- amorphous Al2O3/amorphous In3GaZn2O8 heterostructure, Zn atom (bonded to 4 O at 1.88 to 2.02 Å; 1.5 Å from the defect's centre; 2.3 Å into the amorphous In3GaZn2O8 from the interface) at an In vacancy with added H (charge -2; 2.3 Å into the amorphous In3GaZn2O8 from the interface) in a stack: HSE06 ΔSCF (remark: atoms' shifts narrowly missed their lab check; one small model of the interface; includes a wider rearrangement of the stack; atoms move off their sites) core-level Zn 2p binding-energy shift (relative to the same atom without the defect) -0.61 eV
- Ru2Al3 (I4/mmm), Pt migration by the vacancy mechanism, starting from Pt on Al's site and a vacancy of Al, whose lowest pair has Pt moved to Ru's site: RPBE on r²SCAN geometries (remark: the same calculation in r2SCAN missed its lab check; an upper bound) activation energy of diffusion at a fixed vacancy concentration 0.66 eV
- SiH3Cl* → SiH3* + Cl* on the Si-terminated NiSi2(111) surface with 1.7 PF3/nm² preadsorbed, supercell area of 1.15 nm²: harmonic transition-state theory on r²SCAN+rVV10//rev-vdW-DF2 (remark: the same calculation in rev-vdW-DF2 missed its lab check on clean surfaces' barriers; any barrier to entering the layer is left out; only an estimate, as no saddle converged) log10 of the reaction probability per collision from the gas (300 °C, if the layer doesn't block it) -4.9
- Ru(10-10) with 6.5 Cl per nm² on its terrace, etch step *RuO2Cl + *Cl → RuO2Cl2(g) (the Ru is an adatom, and takes Cl from the terrace), 0.92 nm² cell: r²SCAN+rVV10 (remark: r2SCAN+rVV10's magnetism here may be an artefact; the saddle may be that of another motion) zero-point correction to the activation barrier -0.02 eV
- V_Si with 4 H atoms added, near the interface of Si3N4 on Si(001), 3.8 angstroms inside the silicon from interface 1: HISS (remark: one site in one model; includes a wider rearrangement of the stack; not checked against measurements) binding energy (positive if bound) relative to 4 free H atoms (charge +2 before and after) 11.78 eV, binding energy (positive if bound) relative to 4 free H atoms (Fermi level at the VBM of Si) 11.95 eV
- WCl6 adsorbed on (112)-oriented, Si-terminated tetragonal WSi2 after prior adsorption of 7.2 H atoms/nm², supercell area of 1.24 nm²: RPBE//rev-vdW-DF2 (remark: the same calculation in rev-vdW-DF2 missed its lab check on clean surfaces; the layer rearranges into a higher form than its reference, and a lower one may exist; a ligand has nearly left the adsorbed molecule) adsorption energy (negative if bound) -0.67 eV
- perovskite NaTaO3, (111) film at -2% biaxial strain, space group P21/c, pseudocubic axes a ≤ b ≤ c: LDA (remark: not checked against measurements) lattice constant a 3.806 Å, lattice constant b 3.823 Å, lattice constant c 3.823 Å, volume per formula unit 55.57 Å³, mean bond angle at the anions that join octahedra 152.7 degrees, largest deviation of a cell angle from 90° 1.6 degrees
- hydroxylated cubic bixbyite Y2O3(111) (3.1 bridging OH/nm²), surface Y atom (bonded to 5 O, and to O of the adsorbate; 1.5 Å below the adsorbate-free surface's top heavy atom; one of 2 alike) beside reacted acetic acid (split into C2H3O2 (on Y) and H (on O)), surface concentration Γ = 0.52 nm⁻²: PBEsol ΔSCF on r²SCAN+rVV10 geometries (remark: its lab check passed, but had no case like this; other products may be lower; less sure for a transition metal in a compound) core-level Y 3d5/2 binding-energy shift (relative to the substrate's own line) 0.52 eV
- elementary step CCHCH2CCCHCHC* → CCH2CHC* + CCHCHC* on Rh(211) at an O precoverage of 5.6 nm⁻², supercell area of 1.07 nm²: rev-vdW-DF2 (remark: the barrier may be too high, as the path starts above the reactants' lowest state; the saddle has no imaginary mode on a rigid slab; the surface itself rearranges; the layer rearranges into a higher form than its reference, and a lower one may exist; the search may have missed a lower arrangement of the layer) C-C distance in the transition state (breaking bond) 1.87 Å, net Bader charge on the adsorbate in the transition state -0.89 e, zero-point correction to the forward barrier -0.03 eV
- IrO2 (iridium oxide) (P42/mnm, tetragonal), Mn diffusion via vacancies, substituting for Ir, as a complex with a vacant Ir site: optB86b-vdW on r²SCAN geometries (remark: not checked against measurements) solute-vacancy binding energy (positive if they attract) 0.08 eV
- the reaction SiCl4* → SiCl3* + Cl* on Si-terminated CoSi2(111) precovered with 6.3 CH2CHCH2 per nm², 1.12 nm² cell: rev-vdW-DF2 (remark: this method missed its lab check on clean surfaces' barriers; the barrier may be too high, as the path starts above the reactants' lowest state; the surface itself rearranges; the layer rearranges into a higher form than its reference, and a lower one may exist; the search may have missed a lower arrangement of the layer; the barrier may be too low, as DFT didn't follow the whole path) energy of the transition state relative to the gas-phase reactant 1.97 eV
- pre-reaction complex for the gas-phase abstraction reaction Ta(CH3)3Cl2 + OH → Ta(CH2)(CH3)2Cl2 + H2O, spin multiplicity 2: ωB97X-D3(BJ) entropy at 298 K and 1 bar relative to the separated reactants -124.9 J/(mol K), Ta-O distance (additional bond between the two reactants) 1.86 Å, Ta-O Mayer bond order (additional bond between the two reactants) 1.21, total Hirshfeld charge on the first reactant's atoms 0.10 e, net spin population on the first reactant's atoms 0.98
- unbroken Si–Si bond near the interface of SiO2 with relaxed Si0.25Ge0.75(001), 0.4 Å into the Si0.25Ge0.75 from interface 1, at a site bonded to 1 Ge + 1 O + 2 Si: HSE06 (remark: one site in one model; shallow levels aren't counted) stable charge across the gap of Si0.25Ge0.75 0.00 e
- quartz (silica) (P3221, trigonal), nearest-neighbor C_O–As_Si pair, M_tot = 1 μ_B at q = +2, M_tot = 0 μ_B at q = +1: HISS (remark: it has rearranged away from the named sites; the same atoms are lower as another defect) mass-weighted displacement ΔQ between the charge states (+2/+1) 3.00 amu^½ Å, largest displacement of an atom between the charge states (+2/+1) 0.22 Å
- vitreous Al3O3N, one triplet O2 molecule, guest in the most stable position of one cell, its centre 1.72 Å from the nearest atom of the empty glass, nearest guest–host pair O–Al at 1.98 Å: rev-vdW-DF2 on r²SCAN+rVV10 geometries (remark: not checked against measurements; a learned potential made the glass; bonds of the glass change; the search can miss sites where the gas takes an electron or reacts; the gas is partly an ion, which semilocal DFT favours; some of the gas's spin passes to the glass) solution energy (from the free gas, negative if bound) 1.72 eV
- Ni(CH2CHCH2)2/Al(CH3)3/H2 thermal ALD of NiAl (dosed in that order) on Al-terminated NiAl(100), doses: 10 Pa for 2 s then 100 Pa for 10 s then 100 Pa for 10 s, with 5 s purges: a mean-field microkinetic model on r²SCAN+rVV10//rev-vdW-DF2 (worse than guessing on published processes) (remark: this model missed its lab check; growth from the precursor alone may be false; the model has no sink for the precursor's carbon, so any that stays limits growth; no growth of NiAl, with solid C favoured; that may be false, as this functional puts deposition too far uphill) net Al growth per cycle (100 °C) 0.0080 atoms/nm², net Ni growth per cycle (100 °C) 0.0072 atoms/nm²